* orthorhombic Ru$_{4}$Si$_{3}$(001) contact on orthorhombic Bi$_{2}$GeO$_{5}$(110): r2SCAN+rVV10 with HSE06 band edges (remark: this method failed a lab check: a barrier's change between two metals on one substrate) electron Schottky barrier 0.33 eV
* InGaAs$_{2}$(001)/Mg interface: r2SCAN with HSE06 band edges (remark: this method failed a lab check: a barrier's change between two contacts on one III–V crystal; this method failed a lab check: a barrier's change between two nitrides or other such compounds on Si or Ge) electron Schottky barrier 0.00 eV, hole Schottky barrier 0.52 eV
* ML Bi$_{2}$Se$_{3}$ supported on Cd(0001): r2SCAN+rVV10 with HSE06 band edges (remark: this method failed a lab check: a barrier's change between two contacts, against spectra) electron Schottky barrier -0.962 eV, hole Schottky barrier 1.734 eV
* In$_{2}$AsP(110)/TiGa$_{3}$ interface: r2SCAN with HSE06 band edges (remark: this method failed its lab check) electron Schottky barrier -0.10 eV
* cubic FeNi$_{3}$(111) contact on rhombohedral Ge$_{4}$As$_{2}$Te$_{7}$(0001): r2SCAN+rVV10 with HSE06 band edges (remark: this method failed a lab check: a barrier's change between two metals on one substrate) electron Schottky barrier 0.03 eV
* ML PbI$_{2}$ supported on Cu$_{3}$Au(111): r2SCAN+rVV10 with HSE06 band edges (remark: this method failed a lab check: a barrier's change between two contacts, against spectra) electron Schottky barrier -0.139 eV
* A15 Nb$_{3}$Te(110) contact on skutterudite CoSb$_{3}$(110): r2SCAN+rVV10 with HSE06 band edges (remark: this method failed a lab check: a barrier's change between two metals on one substrate) electron Schottky barrier 0.54 eV, hole Schottky barrier 0.22 eV
* monolayer BiOI on Al(111): r2SCAN+rVV10 with HSE06 band edges (remark: this method failed a lab check: a barrier's change between two contacts, against spectra) electron Schottky barrier -0.467 eV
* ML BiOI supported on Ga(010): r2SCAN+rVV10 with HSE06 band edges (remark: this method failed a lab check: a barrier's change between two contacts, against spectra) electron Schottky barrier -0.366 eV
* hexagonal CuS(0001) contact on tetragonal InGaAs$_{2}$(100) [zincblende (110)]: r2SCAN+rVV10 with HSE06 band edges (remark: this method failed a lab check: a barrier's change between two metals on one substrate) electron Schottky barrier 0.37 eV, hole Schottky barrier 0.19 eV
* hexagonal WN(10-10) contact on monoclinic BiS$_{2}$(10-1): r2SCAN+rVV10 with HSE06 band edges (remark: this method failed a lab check: a barrier's change between two metals on one substrate) electron Schottky barrier -0.01 eV
* ML BiOBr supported on VS$_{2}$: r2SCAN+rVV10 with HSE06 band edges (remark: this method failed a lab check: a barrier's change between two contacts, against spectra) electron Schottky barrier 0.726 eV